formula	system	method	remark	result
clean copper (111) surface	reaction Ru(dmpd)2 → C14H21Ru* + H* (by C-H scission; Ru(dmpd)2 = bis(2,4-dimethylpentadienyl)ruthenium), in-plane cell area 1.48 nm², pressure of the gas 10 Pa	transition-state theory on r2SCAN+rVV10	this method missed its lab check on sticking probabilities	Arrhenius activation energy of the reaction from the adsorbed state at 250 °C 1.02 eV; lg(A/s⁻¹) for the forward reaction of the adsorbed reactant, T = 250 °C 12.6; common logarithm of the forward reaction rate coefficient (per second, from the adsorbed state) at 250 °C 2.7; base-10 logarithm of the reverse rate coefficient in s⁻¹ at 250 °C 6.5; log10 of the reaction probability per surface collision at 250 °C -3.8
clean TiN(100)	reaction [C5HF6O2]* + Mo(CO)6 → [C5HF6O2]Mo(CO)5* + CO at a full inhibitor layer of hexafluoroacetylacetone (enol) (bound by Hhfac → C5HO2F6* + ½ H2; 2.8 per nm²), less one molecule per cell,, in-plane cell area 1.78 nm², pressure of the gas 10 Pa	transition-state theory on r2SCAN+rVV10	not checked against measurements; from a constrained structure, not a true saddle; its electronic state is in doubt; with estimated vibrations	lg(A/s⁻¹) for the forward reaction of the adsorbed reactant, T = 250 °C 13.1; common logarithm of the forward reaction rate coefficient (per second, from the adsorbed state) at 250 °C -16.0
amorphous HfO2 with 6.7 OH per nm²	reaction O-H* + InMe3 → O-InMe2* + CH4 (InMe3 = trimethylindium) at a full inhibitor layer of butanethiol (bound by BuSH + OH* → C4H9S* + H2O; 3.3 per nm²), less one molecule per cell,, 1.19 nm² cell, gas at 10 Pa	transition-state theory on ωB97M-V//r2SCAN+rVV10	not checked against measurements; one patch of a glass that a learned potential made; with estimated vibrations	log10 of net reaction events per site per second at 150 °C, disregarding competing reactions 0.3; log10 of net reaction events per site per second at 250 °C, disregarding competing reactions -0.1; log10 of net reaction events per site per second at 350 °C, disregarding competing reactions -0.3
amorphous SiO₂ with 4.1 OH/nm²	reaction O-H* + Ru(EtCp)2 → O-Ru(EtCp)* + EtCpH (Ru(EtCp)2 = bis(ethylcyclopentadienyl)ruthenium) at a full inhibitor layer of 1,2,4-triazole (bound by triazole + OH* → C2H2N3* + H2O; 3.4 per nm²), less one molecule per cell,, in-plane cell area 1.45 nm², pressure of the gas 10 Pa	transition-state theory on optB88-vdW//r2SCAN+rVV10	not checked against measurements; one patch of a glass that a learned potential made; the slab has a lower form; with estimated vibrations	common logarithm of k_des in s⁻¹ for the volatile product at 250 °C 7.4
clean molybdenum (110) surface	reaction AlCl3 → AlCl2* + Cl* at a full inhibitor layer of (dimethylamino)trimethylsilane (bound by SiMe3(NMe2) → SiC5H14N* + ½ H2; 2.0 per nm²), in-plane cell area 1.54 nm²	rev-vdW-DF2//r2SCAN+rVV10	not checked against measurements; a higher saddle may lie on the way; the inhibitors move aside, over an unknown barrier	saddle-point energy relative to the isolated reactants -2.13 eV; change in transition-state energy due to the inhibitor (inhibited − uninhibited, most favorable site on each) 0.29 eV
clean platinum (111) surface	reaction Ru(acac)2(CO)2 → C12H13O6Ru* + H* (by C-H scission; Ru(acac)2(CO)2 = bis(acetylacetonato)dicarbonylruthenium), in-plane cell area 1.67 nm², pressure of the gas 10 Pa	transition-state theory on optB88-vdW//r2SCAN+rVV10	r2SCAN+rVV10 missed its lab check on sticking probabilities; the adsorbed molecule has a nearly broken bond	Arrhenius activation energy of the reaction from the adsorbed state at 250 °C 0.84 eV; common logarithm of the forward reaction rate coefficient (per second, from the adsorbed state) at 250 °C 4.6
amorphous Ta2O5 with 4.7 OH per nm², carrying the product of O-H* + Mo(NMe2)4 → O-Mo(NMe2)3* + HNMe2 (with further changes of bonds)	H2 adsorbed, in-plane cell area 1.27 nm²	r2SCAN+rVV10	one patch of a glass that a learned potential made; the precursor's own reaction is doubtful; the slab has a lower form	change in the cell's dipole moment on adsorption (positive if its positive end points outward) 0.05 e Å; zero-point energy correction to the adsorption energy 0.07 eV; harmonic ΔS of adsorption at 250 °C and 1 bar -86 J/(mol K)
La₂O₃(0001) (hexagonal, hydroxylated, 10.0 OH/nm²)	reaction [C6H6N]* + MoO2Cl2 → Cl* + [C6H6N]MoO2Cl at a full inhibitor layer of aniline (bound by aniline + OH* → C6H6N* + H2O; 3.3 per nm²), in-plane cell area 1.20 nm², pressure of the gas 10 Pa	transition-state theory on HSE06-D3(BJ)//r2SCAN+rVV10	not checked against measurements; from a constrained structure, not a true saddle; other bonds change too; the constraint may raise the top; the separated products may be too high; the slab has a lower form; the surface has many forms, and lower ones may exist; with estimated vibrations	log10 of net reaction events per site per second at 250 °C, disregarding competing reactions 2.7; log10 of net reaction events per site per second at 400 °C, disregarding competing reactions 1.8; log10 of net reaction events per site per second at 550 °C, disregarding competing reactions 1.3
clean tungsten (110) surface	reaction [C3H2N2]H* + Hf(NMe2)4 → [C3H2N2]Hf(NMe2)3* + HNMe2 (Hf(NMe2)4 = tetrakis(dimethylamido)hafnium) at a full inhibitor layer of imidazole (bound by imidazole → C3H3N2* + ½ H2; 6.1 per nm²), in-plane cell area 1.48 nm², pressure of the gas 10 Pa	transition-state theory on r2SCAN+rVV10	not checked against measurements; with estimated vibrations	Arrhenius activation energy of the reaction from the adsorbed state at 250 °C 1.20 eV; lg(A/s⁻¹) for the forward reaction of the adsorbed reactant, T = 250 °C 8.5; common logarithm of the forward reaction rate coefficient (per second, from the adsorbed state) at 250 °C -3.1; base-10 logarithm of the reverse rate coefficient in s⁻¹ at 250 °C 12.2; log10 of the reaction probability per surface collision at 250 °C -16.1
bare CoSi₂(111) slab with a Si-Co-Si top trilayer	reaction [C5H14NSi]* + Ru(tmm)(CO)3 → [C5H14NSi]Ru(tmm)(CO)2* + CO (Ru(tmm)(CO)3 = tricarbonyl(trimethylenemethane)ruthenium) at a full inhibitor layer of (dimethylamino)trimethylsilane (bound by SiMe3(NMe2) → SiC5H14N* + H*; 2.7 per nm²), less one molecule per cell,, in-plane cell area 1.10 nm²	r2SCAN+rVV10	not checked against measurements; from a constrained structure, not a true saddle	saddle-point energy relative to the isolated reactants 2.22 eV; transition-state energy relative to the adsorbed state 2.92 eV
clean ruthenium (0001) surface	reaction C2H5S2* → C2H4 + HS* + S* at a full inhibitor layer of 1,2-ethanedithiol (bound by ethanedithiol → C2H5S2* + ½ H2; 3.2 per nm²), in-plane cell area 1.57 nm²	transition-state theory on optB88-vdW//r2SCAN+rVV10	r2SCAN+rVV10 missed its lab check on layers' densities and losses; other bonds change too; the products may lie far above their lowest places; with estimated vibrations	base-10 logarithm of the reverse rate coefficient in s⁻¹ at 250 °C -3.1
OH-terminated a-WO₃ (4.1 OH/nm²) as a model for tungsten native oxide	reaction MoCl5 → MoCl4* + Cl* at a full inhibitor layer of ethanol (bound by EtOH + OH* → C2H5O* + H2O; 3.4 per nm²), less one molecule per cell,, in-plane cell area 1.46 nm²	optB88-vdW//r2SCAN+rVV10	not checked against measurements; a lower path may exist; one patch of a glass that a learned potential made; the top may be a constrained point on the way into the layer	saddle-point energy relative to the isolated reactants -0.80 eV; transition-state energy relative to the adsorbed state 0.31 eV; change in transition-state energy due to the inhibitor (inhibited − uninhibited, most favorable site on each) 0.02 eV